First-principles data

| crystal | method | work of separation [J/m²] | shortest distance across [Å] | interface dipole [eV] |
|---|---|---|---|---|
| AlGaN2(100) [wurtzite (11-20)]/AlGa3N4(010) [wurtzite (11-20)] | r2SCAN+rVV10 | 4.90 | 1.88 | -0.24 |